transition state of the gas-phase ligand exchange Ir(acac)(cod) + AlCl3 → Ir(cod)Cl + Al(acac)Cl2, singlet path, step 1 of 2; acac: acetylacetonate, cod: 1,5-cyclooctadiene by ωB97X-D3(BJ) → absolute frequency of the imaginary mode 229 1/cm, C–Al bond length for the shorter additional bond between the two reactants 2.35 angstrom, Mayer BO (C-Al, shorter additional reactant–reactant bond) 0.37, C–Al bond length for the longer additional bond between the two reactants 2.45 angstrom, bond order (Mayer) of the longer extra carbon–aluminum bond joining the two reactants 0.14, Hirshfeld fragment charge (first reactant) 0.27 e
glassy Ga2O3, Ga atom (bonded to 6 O at 1.95 to 2.07 Å), defect-free, quenched sample 7 by HSE06 on r2SCAN geometries (remark: such values missed their lab check; a learned potential made the glass) → NQCC C_Q for Ga-71 -6.5 MHz
anatase TiO2(101) fluorinated to 10.3 F per nm², reaction Ti(NMe2)2* + F* + HNMe2(g) → Ti(NMe2)3* + HF(g) at a top Ti atom (originally bonded to 4 O and 2 F), 1.16 nm² cell by RPBE//r2SCAN+rVV10 (remark: not checked against measurements; a state may be metastable) → reaction energy ΔE for taking up the ligand 1.41 eV
otherwise H-covered Si(111), band of the Si-H stretch of SiH bonded to three Si (2 modes per cell) beside the reacting site before the step SiHCl3(g) → SiHCl2* + Cl* (at two neighbouring top atoms (bare Si and bare Si)), 1.2 nm² cell by rev-vdW-DF2 → intensity-weighted ⟨ν̃_harm⟩ 2072 1/cm
the aqueous cleavage of the Ge-N bond of GeF3-NHGe(OH)3 (a cluster model of the oxidised surface of a nitride of Ge) by HF with H3O⁺, 3 further explicit waters, etchant at 1 mol/L, its parts already together, associative path by ωB97M-V/SMD//B3LYP-D4 (remark: this method missed its lab check) → free energy of the product complex with respect to the isolated reactants at 25 °C -65.7 kJ/mol
near-interfacial V_O in an amorphous La2O3/SiO2 bilayer, both layers amorphous, 4.0 Å into the amorphous La2O3 from interface 2, at a site bonded to 4 La by DFT (r2SCAN) (remark: one site in one model; the defect moves or rebonds away from this site; not converged with the cell's size; a lower structure may be missing; the same calculation in HSE06 missed its lab check) → effective correlation energy U for defect charge q = +1 0.75 eV
the aqueous cleavage of the Si-O bond of Si(OSiH3)3-OSiH3 (a cluster model of SiO2) by HF2⁻ with NH4⁺, 3 further explicit waters, etchant at 1 mol/L, its parts already together, associative path by B3LYP-D4/C-PCM (remark: this method missed its lab check) → Gibbs free energy increase at 25 °C between the two points that define the ωB97M-V barrier 69.7 kJ/mol
amorphous Si3N4 with 4.3 NH2 and 4.3 NH per nm², etch step (*N)2(*NH)SiF + HCl(g) → (*N)2SiClF···*NH2 (HCl adding across the Si-N back bond (to *NH)), at the Si that starts bonded to F at 1.61, N at 1.70, N at 1.78 and N at 1.82 Å, 1.16 nm² cell by HSE06-D3(BJ)//r2SCAN+rVV10 (remark: r2SCAN+rVV10 missed its lab check on barriers; a barrierless path may exist; a higher saddle may lie on the way; a proton is already shared or passed in the adsorbed state; its edge-sharing tetrahedra may be unusually reactive; one patch of a glass that a learned potential made; one site of one small amorphous model; other bonds change too; the surface is metastable, as it has a lower form) → barrier height ΔE‡ above the adsorbed pre-reaction complex 1.40 eV